Calculated properties

crystal	symmetry	case	theory	remark	result
rutile O2Ti	P4_2/mnm, No. 136	substitutional magnesium impurity at the titanium site, total magnetic moment 1 μB for q = -1 and 0 μB for q = -2	HISS	one charge is never the lowest (negative U); depends on the cell's size; from an extrapolated curve; such barriers missed their lab check, and real ones can be far lower	Marcus barrier for electron capture in charge state -1 0.40 eV
Cl at the (21-31) twin boundary in hcp Ru	-	substituting for Ru, 1.07 solute atoms per nm²	LAK + Landauer transport	the same calculation in r2SCAN missed its lab check on pure metals' clean boundaries; may not be converged	ΔRA relative to the clean boundary 0.048 fΩ m²; area-specific resistance 0.826 fΩ m²; mean electron reflection probability 55.7 %; areal Landauer conductance 0.6737 ×10¹⁵ S/m²
(-111) facet of monoclinic HfO2 with an added HBr loading of 6.9 per nm² on the formerly bare surface	-	recoil ejection of HBr from the surface, 1.31 nm² cell at 0 K, HBr (no covalent bonds to the surface, Br highest) kicked as a whole along the outward normal	r²SCAN+rVV10 on r²SCAN geometries	not checked against measurements	ΔE for removal of neutral HBr to infinity (all atoms frozen) 0.48 eV
amorphous indium zinc oxide with an atomic In:Zn ratio of 5:1	-	O atom (bonded to 4 In; 3.92 Å from the defect) at interstitial H (charge -1; as a hydroxyl; nearest metals Zn at 2.5 Å, In at 2.6 Å, In at 2.6 Å, In at 2.7 Å and In at 3.1 Å)	LAK on r²SCAN geometries	such values missed their lab check; a learned potential made the glass; it may ionize in a larger cell; metals trap two of the electrons, and in HSE06 such forms are almost never as stable as charge +1; includes a lasting rearrangement of the glass	oxygen-17 quadrupolar coupling C_Q 2.42 MHz
cubic Al4AsSb3	P-43m, No. 215	manganese interstitial defect, chemically ordered alloy, growth conditions giving the lowest formation energy, Δμ(Mn) = -0.45 eV with respect to elemental Mn	r²SCAN+rVV10 with HSE06 band edges	a lower state may be missing; the defect may not keep this charge in a larger cell; an unsure finite-size correction; not checked against measurements	charge-state +3 formation energy (E_F at the VB maximum) 1.13 eV
α-quartz SiO2	P3221	Al on Si's site next to S on O's site, charge 0, spin 1/2, about C1 symmetry, nucleus: O with 2 Si at 1.62 Å, 3.11 Å from the atom with the most spin	r²SCAN on HSE06 geometries	in a test radical the isotropic part was over 25% off the all-electron value	isotropic part of the ¹⁷O hyperfine tensor -12.8 MHz; ¹⁷O anisotropic hfi parameter (A∥ − a)/2 -3.88 MHz
cubic Si	Fd-3m, No. 227	substitutional Se on the Si site at the interstitial-type Frank partial dislocation, Burgers vector 1/3⟨111⟩, line along ⟨110⟩, fault plane (111), core structure: 5/7 ring, with every atom fourfold, one defect per 15.4 Å of line	r²SCAN	not checked against measurements	+2/+1 charge-state transition energy in the bulk crystal, away from the dislocation, referenced to the bulk valence band edge 0.23 eV; +1/0 charge-state transition energy in the bulk crystal, away from the dislocation, referenced to the bulk valence band edge 0.58 eV
gaseous WO2(OiPr)2	-	name: diisopropoxodioxotungsten	G0W0@ωB97X-D3(BJ)//ωB97X-D3(BJ)	not checked against measurements	binding energy of occupied level 19 counted down from the HOMO, degenerate levels counted once 27.7 eV; binding energy of occupied level 20 counted down from the HOMO, degenerate levels counted once 31.0 eV
hydroxylated (0001) surface of hexagonal La2O3 with 10.0 OH groups per nm²	-	surface O atom (bonded to 4 La; 3.4 Å below the adsorbate-free surface's top heavy atom) beside reacted ClF3 (split into ClF2 (on La) and F (on La)), coverage = 0.83/nm2	r²SCAN on r²SCAN+rVV10 geometries	one of several forms of this termination; the surface is metastable, as it has a lower form; other products may be lower	Q_Bader of O (ground state) -1.40 e
YF3(010) with one added YF3 unit	-	reaction Y* + 3 F* + 3 Al(CH3)3(g) → Y(CH3)3(g) + 3 AlF(CH3)2(g) at the added Y atom (originally bonded to 6 F), 1.66 nm² surface cell	r²SCAN+rVV10	this method missed its lab check on which materials etch	overall energy of reaction per atom etched 5.28 eV
Br-substituted β-Si3N4(0001) (rearranged, initially clean, 4.0 N replaced per nm², 3 Br per replaced N)	-	reaction N(surface) + 3/2 Br2(g) → 3 Br(surface) + 1/2 N2(g), 1.50 nm² surface cell	rev-vdW-DF2//r²SCAN+rVV10	not checked against measurements; a rebuilt layer, which a real surface needn't reach; its edge-sharing tetrahedra may be unusually reactive	mean energy of reaction for building up this coverage from zero -3.38 eV
nitrogen-containing SiO2 on the ±(0001) surfaces of 4H-SiC	-	O atom (bonded to 1 H at 1.02 Å and 1 Si at 1.58 Å with an angle of 109°; bonded to the added H; 1.3 Å into the amorphous SiO2 from the interface at the C face (000-1) of 4H-SiC) at interstitial H (charge -1; 0.5 Å into the amorphous SiO2 from the interface at the C face (000-1) of 4H-SiC) in a stack	HSE06 ΔSCF	atoms' shifts narrowly missed their lab check; one small model of the interface; its carriers may lie in a trap of the stack's own; the H stays a proton, with its electrons on the stack's own atoms	O 1s XPS peak shift toward higher binding energy from the average position inside the amorphous SiO2 before the defect is introduced -2.39 eV